Calculated properties

Compound; Space group; Method; Result
CaUAs2; R-3m; r2SCAN+rVV10; "electron density-of-states effective mass 3.9 m_0; 300 K effective density of conduction-band states N_C 2e+20 cm⁻³; energy of the next same-spin conduction band above the lowest conduction band 0.00 eV; hole mass 3.2 m_0; density of states effective mass of holes 4.7 m_0; N_V (300 K) 2.6e+20 cm⁻³"
Li(NH3)BH4; Pnma; r2SCAN+rVV10; "electron density-of-states effective mass 0.77 m_0; 300 K effective density of conduction-band states N_C 1.7e+19 cm⁻³; gap to the next-higher conduction band 0.22 eV; hole mass 4.6 m_0; density of states effective mass of holes 7.7 m_0; N_V (300 K) 5.3e+20 cm⁻³"
CsYVCl6; P312; r2SCAN+U+rVV10; "electron density-of-states effective mass 6.4 m_0; 300 K effective density of conduction-band states N_C 4.1e+20 cm⁻³; energy of the next same-spin conduction band above the lowest conduction band 0.02 eV; exchange splitting between the conduction band minima of the two spin channels 0.00 eV; density of states effective mass of holes 19 m_0; N_V (300 K) 2e+21 cm⁻³"
VOCl3; Pnma; r2SCAN+rVV10; "electron density-of-states effective mass 18 m_0; 300 K effective density of conduction-band states N_C 1.9e+21 cm⁻³; gap to the next-higher conduction band 0.00 eV; hole mass 3.2 m_0; density of states effective mass of holes 4.8 m_0; N_V (300 K) 2.6e+20 cm⁻³"
Na2PdC2; P-3m1; r2SCAN meta-GGA; "electron density-of-states effective mass 0.62 m_0; 300 K effective density of conduction-band states N_C 1.2e+19 cm⁻³; gap to the next-higher conduction band 2.23 eV; hole mass 0.83 m_0; density of states effective mass of holes 4.8 m_0; N_V (300 K) 2.7e+20 cm⁻³"
LiPr(CO3)2; C2/c; r2SCAN meta-GGA; "electron density-of-states effective mass 2.9 m_0; 300 K effective density of conduction-band states N_C 1.2e+20 cm⁻³; gap to the next-higher conduction band 0.17 eV; hole mass 4.6 m_0; density of states effective mass of holes 6.3 m_0; N_V (300 K) 4e+20 cm⁻³"
Na2NbO3F; P4/nmm; r2SCAN meta-GGA; "electron density-of-states effective mass 1.7 m_0; 300 K effective density of conduction-band states N_C 5.4e+19 cm⁻³; gap to the next-higher conduction band 0.00 eV; hole mass 1.6 m_0; density of states effective mass of holes 3.9 m_0; N_V (300 K) 1.9e+20 cm⁻³"
Ba6Te5S; C2/m; r2SCAN+rVV10; "electron density-of-states effective mass 1.0 m_0; 300 K effective density of conduction-band states N_C 2.5e+19 cm⁻³; gap to the next-higher conduction band 0.36 eV; hole mass 0.72 m_0; density of states effective mass of holes 1.5 m_0; N_V (300 K) 4.5e+19 cm⁻³"
Cs2Pb(OH)6; R-3; r2SCAN meta-GGA; "electron density-of-states effective mass 0.57 m_0; 300 K effective density of conduction-band states N_C 1.1e+19 cm⁻³; gap to the next-higher conduction band 3.89 eV; hole mass 6.3 m_0; density of states effective mass of holes 12 m_0; N_V (300 K) 1.1e+21 cm⁻³"
C17H17BrClNO3; P-1; r2SCAN+rVV10; "electron density-of-states effective mass 2.7 m_0; 300 K effective density of conduction-band states N_C 1.1e+20 cm⁻³; gap to the next-higher conduction band 0.25 eV; hole mass 30 m_0; density of states effective mass of holes 12 m_0; N_V (300 K) 1e+21 cm⁻³"
CdSb-type ZnAs; -; r2SCAN meta-GGA; "electron density-of-states effective mass 0.78 m_0; 300 K effective density of conduction-band states N_C 1.7e+19 cm⁻³; gap to the next-higher conduction band 0.28 eV; hole mass 0.31 m_0; density of states effective mass of holes 0.56 m_0; N_V (300 K) 1.1e+19 cm⁻³"
Sr6Bi2SbN; P21/c; r2SCAN+rVV10; "electron density-of-states effective mass 0.14 m_0; 300 K effective density of conduction-band states N_C 1.3e+18 cm⁻³; gap to the next-higher conduction band 0.50 eV; hole mass 1.8 m_0; density of states effective mass of holes 2.0 m_0; N_V (300 K) 7e+19 cm⁻³"
Cs3TeO3F3; R3; r2SCAN meta-GGA; "electron density-of-states effective mass 0.68 m_0; 300 K effective density of conduction-band states N_C 1.4e+19 cm⁻³; gap to the next-higher conduction band 2.82 eV; hole mass 18 m_0; density of states effective mass of holes 13 m_0; N_V (300 K) 1.2e+21 cm⁻³"
Na6CrCl8; I4/mmm; r2SCAN+U; "electron density-of-states effective mass 4.5 m_0; 300 K effective density of conduction-band states N_C 2.4e+20 cm⁻³; energy of the next same-spin conduction band above the lowest conduction band 2.54 eV; exchange splitting between the conduction band minima of the two spin channels 2.01 eV; hole mass 9.3 m_0; density of states effective mass of holes 4.5 m_0"
Tl3BiS3; P21/m; r2SCAN+rVV10; "electron density-of-states effective mass 1.1 m_0; 300 K effective density of conduction-band states N_C 2.7e+19 cm⁻³; gap to the next-higher conduction band 0.00 eV; hole mass 0.32 m_0; density of states effective mass of holes 0.53 m_0; N_V (300 K) 9.8e+18 cm⁻³"
beta-Ca3N2; -; r2SCAN meta-GGA; "electron density-of-states effective mass 0.31 m_0; 300 K effective density of conduction-band states N_C 4.2e+18 cm⁻³; gap to the next-higher conduction band 1.97 eV; hole mass 2.4 m_0; density of states effective mass of holes 8.2 m_0; N_V (300 K) 5.9e+20 cm⁻³"